First-principles data

HfTaN3 (Pnma) / r2SCAN meta-GGA / rigidity modulus 155 GPa / Young's modulus 395 GPa